Formula  Space group  Method  Result
ZrPtAu  I4mm  DFT-r2SCAN  average volume of zirconium atoms by Bader partitioning 12.5 Å^3; average volume of platinum atoms by Bader partitioning 21.1 Å^3; average volume of gold atoms by Bader partitioning 20.6 Å^3
triclinic KMn2O4  P-1  r²SCAN+U  shear modulus of elasticity 45.4 GPa; Young's modulus E 115 GPa; Poisson ratio 0.27; calculated density 3.74 g/cm3; B 78.7 GPa; universal anisotropic index 2.3